Calculated properties

According to PBEsol ΔSCF on r2SCAN+rVV10 geometries, a C atom (bonded to O, and to Ru of the surface) of intact adsorbed CO on pristine ruthenium (0001) substrate (0.99 nm⁻² coverage) has a C 1s binding energy (referenced to the Fermi level, calibrated to one measured line) of 285.64 eV.
At the PBEsol ΔSCF on r2SCAN+rVV10 geometries level, a C atom (bonded to 3 C) of intact adsorbed Pt(MeCp)Me3 on pristine TiN (100) facet (0.86 nm⁻² coverage) (remark: its lab check passed, but had no case like this; partly dissociated, with a bond stretched by over 18%) shows a C 1s binding energy (referenced to the Fermi level, calibrated to one measured line) of 284.83 eV.